DFT results

NiTi4S8 [C2/m, #12]
functional: r2SCAN
ΔH_f: -1.4 eV/atom